According to r2SCAN+U, SrLaNiTaO6 [F-43m] has a mean electron mass of 39.00 m_e.
According to r2SCAN+rVV10, Tl3Sc3NpSe8 [R-3m] has a mean electron mass of 4.20 m_e.
According to r2SCAN, KTlAgF6 [C2] has a mean electron mass of 31.00 m_e.
According to r2SCAN+U, NaCaMgCrSi4O12 [C2] has a mean electron mass of 3.20 m_e.
According to r2SCAN, Al2MoO6 [P42/mnm] has a mean electron mass of 1.10 m_e.
At the r2SCAN level, Pr3RuO7 [Amm2] shows a mean electron mass of 2.10 m_e.
At the r2SCAN+rVV10 level, K4ZrTe4 [P42/nmc] shows a mean electron mass of 3.90 m_e.
At the r2SCAN+rVV10 level, Rb2ZnU3S8 [R3m] shows a mean electron mass of 2.80 m_e.
According to r2SCAN, Nd2O2Te [I4/mmm] has a mean electron mass of 3.30 m_e.
At the r2SCAN level, SrGeF6 [R-3m] shows a mean electron mass of 0.60 m_e.
At the r2SCAN level, SrCa3IrO6 [C2] shows a mean electron mass of 12.00 m_e.
According to r2SCAN+rVV10, Ag2AsPSe4 [P1] has a mean electron mass of 0.55 m_e.
At the r2SCAN level, K2Mg(SeO3)2 [R-3m] shows a mean electron mass of 2.60 m_e.
According to r2SCAN+rVV10, RbTlIn2Br4 [P2/m] has a mean electron mass of 0.37 m_e.
According to r2SCAN, CeUO5 [C2/c] has a mean electron mass of 42.00 m_e.
According to r2SCAN+U, Mg2FeMoO6 [P1] has a mean electron mass of 3.40 m_e.